Calculated properties

Within TASK, an Hf2=O• dangling bond near the a-HfO2/1L WSe2 interface (1.1 Å into the a-HfO2 from interface 1) (remark: one site in one model; shallow levels aren't counted; a metastable neutral radical may be missing) is found to have an equilibrium defect charge for any Fermi-level position within the band gap of monolayer WSe2 of -1 e.